First-principles data

| compound | case | theory | remark | result |
|---|---|---|---|---|
| bare Mo(110) | band of the twist of CH2 bonded to C and three Mo (mixed with the twist of CH2 bonded to C and two Mo; one mode per cell) at the reacting site after the step Et* → CH2=CH2* + H* (earlier: Et is adsorbed alone), 1.1 nm² cell | r2SCAN+rVV10 | the product may have lower forms | proportion of the band due to the named motion 43 % |
| non-crystalline Na₂Si₂O₅ | reaction Na-O + HF → Na-F + H-O of one molecule with one Na-O bond, at one 2.55 Å bond picked for a low transition state, with the attacked Na bonded to 5 O, and the leaving O to 1 Si and 3 Na at angles of 84°, 89° and 161° to the bond, before the molecule comes | r2SCAN+rVV10 | a learned potential made the glass | q_Bader(attacked Na) 0.88 e; net atomic charge of the leaving O from Bader analysis -1.61 e |